Relaxed structures from a DFT study of an ordered alloy with As on 1 of 16 Cu sites in Cu (Fm-3m); neutral Cu15As cell of symmetry Im-3m, in tension along [110]

They can include metastable forms, forms that only their symmetry keeps from distorting, and reference structures, such as a clean host or a free molecule. Many lattices were held, and may come from another functional.

The crystal with its guest (Cu15As), relaxed in r2SCAN with the lattice free:
{"group": "Im-3m", "cell": {"a": 7.209}, "sites": [["As", "2a", 0, 0, 0], ["Cu", "6b", 0, 0, 0.5], ["Cu", "24h", 0, 0.2529, 0.2529]]}

The crystal with its guest (Cu15As), relaxed in r2SCAN with its tensile strain held at 1% and its other strains free:
{"group": "Fmmm", "cell": {"a": 7.15, "b": 10.208, "c": 10.297}, "sites": [["As", "4a", 0, 0, 0], ["Cu", "4b", 0, 0, 0.5], ["Cu", "8c", 0, 0.25, 0.25], ["Cu", "8h", 0, 0.2472, 0.5], ["Cu", "8i", 0, 0, 0.2531], ["Cu", "32p", 0.247, 0.1264, 0.3734]]}

The crystal with its guest (Cu15As), relaxed in r2SCAN with its tensile strain held at 2.5% and its other strains free:
{"group": "Fmmm", "cell": {"a": 7.056, "b": 10.232, "c": 10.45}, "sites": [["As", "4a", 0, 0, 0], ["Cu", "4b", 0, 0, 0.5], ["Cu", "8c", 0, 0.25, 0.25], ["Cu", "8h", 0, 0.2474, 0.5], ["Cu", "8i", 0, 0, 0.2534], ["Cu", "32p", 0.247, 0.1264, 0.3733]]}

The crystal with its guest (Cu15As), relaxed in r2SCAN with its tensile strain held at 5% and its other strains free:
{"group": "Fmmm", "cell": {"a": 6.89, "b": 10.278, "c": 10.705}, "sites": [["As", "4a", 0, 0, 0], ["Cu", "4b", 0, 0, 0.5], ["Cu", "8c", 0, 0.25, 0.25], ["Cu", "8h", 0, 0.2477, 0.5], ["Cu", "8i", 0, 0, 0.2534], ["Cu", "32p", 0.2469, 0.1262, 0.3731]]}

The crystal with its guest (Cu15As), relaxed in r2SCAN with its tensile strain held at 10% and its other strains free:
{"group": "Fmmm", "cell": {"a": 6.49, "b": 10.441, "c": 11.214}, "sites": [["As", "4a", 0, 0, 0], ["Cu", "4b", 0, 0, 0.5], ["Cu", "8c", 0, 0.25, 0.25], ["Cu", "8h", 0, 0.2483, 0.5], ["Cu", "8i", 0, 0, 0.2527], ["Cu", "32p", 0.2463, 0.1261, 0.3731]]}

The crystal with its guest (Cu15As), relaxed in r2SCAN with its tensile strain held at 6.25% and its other strains free:
{"group": "Fmmm", "cell": {"a": 6.8, "b": 10.309, "c": 10.832}, "sites": [["As", "4a", 0, 0, 0], ["Cu", "4b", 0, 0, 0.5], ["Cu", "8c", 0, 0.25, 0.25], ["Cu", "8h", 0, 0.2479, 0.5], ["Cu", "8i", 0, 0, 0.2533], ["Cu", "32p", 0.2467, 0.1262, 0.373]]}

The crystal with its guest (Cu15As), relaxed in r2SCAN with its tensile strain held at 8.75% and its other strains free:
{"group": "Fmmm", "cell": {"a": 6.605, "b": 10.383, "c": 11.087}, "sites": [["As", "4a", 0, 0, 0], ["Cu", "4b", 0, 0, 0.5], ["Cu", "8c", 0, 0.25, 0.25], ["Cu", "8h", 0, 0.2482, 0.5], ["Cu", "8i", 0, 0, 0.253], ["Cu", "32p", 0.2465, 0.1261, 0.3731]]}

The crystal with its guest (Cu15As), relaxed in r2SCAN with its tensile strain held at 7.5% and its other strains free:
{"group": "Fmmm", "cell": {"a": 6.706, "b": 10.343, "c": 10.959}, "sites": [["As", "4a", 0, 0, 0], ["Cu", "4b", 0, 0, 0.5], ["Cu", "8c", 0, 0.25, 0.25], ["Cu", "8h", 0, 0.2481, 0.5], ["Cu", "8i", 0, 0, 0.2531], ["Cu", "32p", 0.2465, 0.1261, 0.373]]}

The crystal with its guest (Cu15As), relaxed in PBEsol with the lattice free:
{"group": "Im-3m", "cell": {"a": 7.184}, "sites": [["As", "2a", 0, 0, 0], ["Cu", "6b", 0, 0, 0.5], ["Cu", "24h", 0, 0.2527, 0.2527]]}

The crystal with its guest (Cu15As), relaxed in PBEsol with its tensile strain held at 1% and its other strains free:
{"group": "Fmmm", "cell": {"a": 7.128, "b": 10.172, "c": 10.262}, "sites": [["As", "4a", 0, 0, 0], ["Cu", "4b", 0, 0, 0.5], ["Cu", "8c", 0, 0.25, 0.25], ["Cu", "8h", 0, 0.2474, 0.5], ["Cu", "8i", 0, 0, 0.2529], ["Cu", "32p", 0.2473, 0.1263, 0.3736]]}

The crystal with its guest (Cu15As), relaxed in PBEsol with its tensile strain held at 2.5% and its other strains free:
{"group": "Fmmm", "cell": {"a": 7.035, "b": 10.193, "c": 10.414}, "sites": [["As", "4a", 0, 0, 0], ["Cu", "4b", 0, 0, 0.5], ["Cu", "8c", 0, 0.25, 0.25], ["Cu", "8h", 0, 0.2476, 0.5], ["Cu", "8i", 0, 0, 0.2531], ["Cu", "32p", 0.2473, 0.1262, 0.3734]]}

The crystal with its guest (Cu15As), relaxed in PBEsol with its tensile strain held at 5% and its other strains free:
{"group": "Fmmm", "cell": {"a": 6.87, "b": 10.237, "c": 10.668}, "sites": [["As", "4a", 0, 0, 0], ["Cu", "4b", 0, 0, 0.5], ["Cu", "8c", 0, 0.25, 0.25], ["Cu", "8h", 0, 0.2477, 0.5], ["Cu", "8i", 0, 0, 0.2533], ["Cu", "32p", 0.2473, 0.1261, 0.3733]]}

The crystal with its guest (Cu15As), relaxed in PBEsol with its tensile strain held at 10% and its other strains free:
{"group": "Fmmm", "cell": {"a": 6.48, "b": 10.393, "c": 11.176}, "sites": [["As", "4a", 0, 0, 0], ["Cu", "4b", 0, 0, 0.5], ["Cu", "8c", 0, 0.25, 0.25], ["Cu", "8h", 0, 0.248, 0.5], ["Cu", "8i", 0, 0, 0.253], ["Cu", "32p", 0.2472, 0.126, 0.3732]]}

The crystal with its guest (Cu15As), relaxed in PBEsol with its tensile strain held at 6.25% and its other strains free:
{"group": "Fmmm", "cell": {"a": 6.784, "b": 10.263, "c": 10.795}, "sites": [["As", "4a", 0, 0, 0], ["Cu", "4b", 0, 0, 0.5], ["Cu", "8c", 0, 0.25, 0.25], ["Cu", "8h", 0, 0.2478, 0.5], ["Cu", "8i", 0, 0, 0.2533], ["Cu", "32p", 0.2473, 0.1261, 0.3732]]}

The crystal with its guest (Cu15As), relaxed in PBEsol with its tensile strain held at 8.75% and its other strains free:
{"group": "Fmmm", "cell": {"a": 6.594, "b": 10.33, "c": 11.049}, "sites": [["As", "4a", 0, 0, 0], ["Cu", "4b", 0, 0, 0.5], ["Cu", "8c", 0, 0.25, 0.25], ["Cu", "8h", 0, 0.248, 0.5], ["Cu", "8i", 0, 0, 0.253], ["Cu", "32p", 0.2471, 0.126, 0.3732]]}

The crystal with its guest (Cu15As), relaxed in PBEsol with its tensile strain held at 7.5% and its other strains free:
{"group": "Fmmm", "cell": {"a": 6.69, "b": 10.296, "c": 10.922}, "sites": [["As", "4a", 0, 0, 0], ["Cu", "4b", 0, 0, 0.5], ["Cu", "8c", 0, 0.25, 0.25], ["Cu", "8h", 0, 0.248, 0.5], ["Cu", "8i", 0, 0, 0.2531], ["Cu", "32p", 0.2471, 0.126, 0.3732]]}

The crystal with its guest (Cu15As), relaxed in RPBE with the lattice free:
{"group": "Im-3m", "cell": {"a": 7.405}, "sites": [["As", "2a", 0, 0, 0], ["Cu", "6b", 0, 0, 0.5], ["Cu", "24h", 0, 0.2529, 0.2529]]}

The crystal with its guest (Cu15As), relaxed in RPBE with its tensile strain held at 1% and its other strains free:
{"group": "Fmmm", "cell": {"a": 7.346, "b": 10.48, "c": 10.577}, "sites": [["As", "4a", 0, 0, 0], ["Cu", "4b", 0, 0, 0.5], ["Cu", "8c", 0, 0.25, 0.25], ["Cu", "8h", 0, 0.2472, 0.5], ["Cu", "8i", 0, 0, 0.2531], ["Cu", "32p", 0.2472, 0.1264, 0.3735]]}

The crystal with its guest (Cu15As), relaxed in RPBE with its tensile strain held at 2.5% and its other strains free:
{"group": "Fmmm", "cell": {"a": 7.255, "b": 10.505, "c": 10.734}, "sites": [["As", "4a", 0, 0, 0], ["Cu", "4b", 0, 0, 0.5], ["Cu", "8c", 0, 0.25, 0.25], ["Cu", "8h", 0, 0.2473, 0.5], ["Cu", "8i", 0, 0, 0.2534], ["Cu", "32p", 0.2472, 0.1263, 0.3733]]}

The crystal with its guest (Cu15As), relaxed in RPBE with its tensile strain held at 5% and its other strains free:
{"group": "Fmmm", "cell": {"a": 7.092, "b": 10.544, "c": 10.996}, "sites": [["As", "4a", 0, 0, 0], ["Cu", "4b", 0, 0, 0.5], ["Cu", "8c", 0, 0.25, 0.25], ["Cu", "8h", 0, 0.2474, 0.5], ["Cu", "8i", 0, 0, 0.2538], ["Cu", "32p", 0.2474, 0.1262, 0.3732]]}

The crystal with its guest (Cu15As), relaxed in RPBE with its tensile strain held at 10% and its other strains free:
{"group": "Fmmm", "cell": {"a": 6.695, "b": 10.696, "c": 11.52}, "sites": [["As", "4a", 0, 0, 0], ["Cu", "4b", 0, 0, 0.5], ["Cu", "8c", 0, 0.25, 0.25], ["Cu", "8h", 0, 0.2475, 0.5], ["Cu", "8i", 0, 0, 0.2538], ["Cu", "32p", 0.2474, 0.1261, 0.3732]]}

The crystal with its guest (Cu15As), relaxed in RPBE with its tensile strain held at 6.25% and its other strains free:
{"group": "Fmmm", "cell": {"a": 7.005, "b": 10.568, "c": 11.127}, "sites": [["As", "4a", 0, 0, 0], ["Cu", "4b", 0, 0, 0.5], ["Cu", "8c", 0, 0.25, 0.25], ["Cu", "8h", 0, 0.2475, 0.5], ["Cu", "8i", 0, 0, 0.2539], ["Cu", "32p", 0.2473, 0.1261, 0.3731]]}

The crystal with its guest (Cu15As), relaxed in RPBE with its tensile strain held at 6.88% and its other strains free:
{"group": "Fmmm", "cell": {"a": 6.959, "b": 10.583, "c": 11.193}, "sites": [["As", "4a", 0, 0, 0], ["Cu", "4b", 0, 0, 0.5], ["Cu", "8c", 0, 0.25, 0.25], ["Cu", "8h", 0, 0.2476, 0.5], ["Cu", "8i", 0, 0, 0.2538], ["Cu", "32p", 0.2473, 0.1261, 0.3731]]}

The crystal with its guest (Cu15As), relaxed in RPBE with its tensile strain held at 8.75% and its other strains free:
{"group": "Fmmm", "cell": {"a": 6.813, "b": 10.636, "c": 11.389}, "sites": [["As", "4a", 0, 0, 0], ["Cu", "4b", 0, 0, 0.5], ["Cu", "8c", 0, 0.25, 0.25], ["Cu", "8h", 0, 0.2476, 0.5], ["Cu", "8i", 0, 0, 0.2537], ["Cu", "32p", 0.2473, 0.1261, 0.3731]]}

The crystal with its guest (Cu15As), relaxed in RPBE with its tensile strain held at 7.5% and its other strains free:
{"group": "Fmmm", "cell": {"a": 6.913, "b": 10.598, "c": 11.258}, "sites": [["As", "4a", 0, 0, 0], ["Cu", "4b", 0, 0, 0.5], ["Cu", "8c", 0, 0.25, 0.25], ["Cu", "8h", 0, 0.2476, 0.5], ["Cu", "8i", 0, 0, 0.2538], ["Cu", "32p", 0.2473, 0.1261, 0.3731]]}
